First-principles data

MnFe2Ni5 in Cmmm was studied in MACE-MPA-0 (machine-learned potential), where its K0 equals 181 GPa.
BaCoC2O6 in R-3m was studied in PBEsol, where its net magnetization equals 0.30 Bohr magnetons per atom.
Zr5SnN8 in F-43m was studied in MVS, where its effective mass of electrons equals 0.38 m_e.
Within r2SCAN, ScNiBi2 in P4/nmm (pressure: 2 GPa) is found to have a cell length a of 4.425 angstrom, a lattice parameter c of 8.886 angstrom, a density of 9.954 g/cc, a mean nearest-neighbour distance of 2.830 angstrom, a shortest Ni–neighbor distance in the first coordination shell of 2.617 angstrom and a longest Ni–neighbour distance in the first coordination sphere of 3.129 angstrom.
Within HSE06, Rh6Al5Ga3 in Pm is found to have a computed band gap of 0.00 eV.
Within LDA, BaGa2PbO6 in R-3 is found to have a computed band gap of 2.26 eV.
Ir2CoNiAl4 in P4mm was studied in LAK, where its DOS near EF (about ±0.2 eV) equals 0.229 states/eV per atom, its spin polarisation near the Fermi level equals 4.89 % and its maximum atom-resolved spin moment equals 1.079 μ_B.
La2PdAs2 in P63/mmc (at 1 GPa) was studied in r2SCAN, where its atomic volume equals 25.1 A^3/atom.
HfNi2Al5 in I4/mmm (-4.5% biaxial strain in (001), no Poisson relaxation) was studied in PBEsol, where its DOS near EF (about ±0.2 eV) equals 0.253 states/eV per atom, its total energy per atom referenced to zero strain equals 63.76 meV atom⁻¹ and its average in-plane stress (tensile positive) equals -17.65 GPa.
Within MACE-MPA-0 (machine-learned potential), NpCuSbO in P4/nmm is found to have an elastic stiffness c44 of 29.35 GPa, a VRH Poisson's ratio of 0.340, an isotropic aggregate VP of 3.535 km/s, a vt (polycrystal) of 1.742 km/s and a ΘD (elastic) of 220.6 K.
Ba2FeCu3Ga10 in Cm (at 5 GPa) was studied in HSE06, where its DOS near EF (about ±0.4 eV) equals 0.252 states/eV per atom.
Within r2SCAN, Au3VS3Te in R3m is found to have a lowest Γ-point phonon frequency excluding acoustic modes (imaginary reported as negative) of 24.91 cm⁻¹.
Within MACE-MPA-0 (machine-learned potential), Mo2CrNiN in P4/mmm (remark: without LO-TO splitting) is found to have a maximum zone-center phonon frequency (no LO-TO splitting) of 496 cm⁻¹.
TaMo2Se2Te4 in P3m1 was studied in LDA, where its formation energy from the elements equals -0.46 eV atom⁻¹.
Within PBEsol, Ru3CoPtNi in P4mm (in the unit cell of Fe3CoPtNi) is found to have a net magnetization of 0.22 Bohr magnetons per atom.
Within HSE12s, Ir2Ga5 in C2/c is found to have an atomic volume of 16.1 A^3/atom.
Within HSE06+D3, C6H8N8O8 in C2/m (pressure: 1.5 GPa) is found to have a longest N–neighbour distance in the first coordination sphere of 1.406 angstrom and a relative volume change of -6.217 %.
Within LDA, Mn2SnSe4 in I-42m is found to have a computed lowest direct bandgap of 0.544 eV.
carbon ditelluride in Cmce was studied in vdW-DF-C09, where its atomic volume equals 31.3 A^3/atom.
Within r2SCAN, Ga2S2Te in I41md (+1% uniaxial strain along [100]) is found to have a computed band gap of 2.46 eV.
C10H6B2F4N4 in C2/m (pressure: 2 GPa) was studied in evGW0@r²SCAN, where its computed band gap equals 6.69 eV.
Experiment gives BaSiF6 (R-3m) a formation enthalpy of -2894 kJ/mol, or -3.749 eV/atom (298 K). Within HSE06, BaSiF6 in R-3 is found to have a formation energy from the elements of -3.68 eV atom⁻¹.
Within r²SCANh, LaYO2Te in I4mm is found to have a computed band gap of 2.48 eV.
In3Ga4P3Sb4 in R3m was studied in PET-MAD-S 1.6 (machine-learned potential), where its atomic volume equals 27.6 A^3/atom.